TlGaPAs [R3m, no. 160] | PET-MAD-S 1.6 (machine-learned potential) (remark: without LO-TO splitting) | highest phonon wavenumber at q = 0 (without LO–TO splitting): 293 cm⁻¹
Zr3TiS8 [Amm2, no. 38] | PBEsol (remark: doubtful: it includes the strain energy of another functional's geometry) | heat of formation: -1.29 eV atom⁻¹
Nb3SnSe2S6, two-dimensional (2D) nanosheet | WC (remark: doubtful) | density of states within about 0.2 eV of the Fermi energy: 0.452 states/eV per atom
CdHgS2 [Pmm2, no. 25] | PBE0@PBE | calculated direct band gap: 1.734 eV